DFT-r2SCAN gives RhNiAl2 (space group No. 123) (remark: doubtful: it includes the strain energy of another functional's geometry) an enthalpy of formation of -0.91 eV/atom.
PET-OMat-S (machine-learned potential) predicts that Ta3TiC2 (space group No. 156) has an enthalpy of formation of -0.64 eV/atom.
DFT-PBEsol predicts that cubic perovskite rubidium zinc fluoride has an enthalpy of formation of -2.55 eV/atom.
DFT-PBEsol predicts that Ca2PbN2 (space group No. 139) has an enthalpy of formation of -0.51 eV/atom.
PW91 gives PtCu2Al (space group No. 225) an enthalpy of formation of -0.35 eV/atom.
PET-MAD-S 1.6 (machine-learned potential) predicts that Cd2MgS3 (space group I-4m2) has an enthalpy of formation of -1.11 eV/atom.
SevenNet-0 (machine-learned potential) predicts that AuAg2In (space group No. 156) has an enthalpy of formation of 0.00 eV/atom.
DFT-PBE predicts that ScInN2 (space group P3m1) has an enthalpy of formation of -0.77 eV/atom.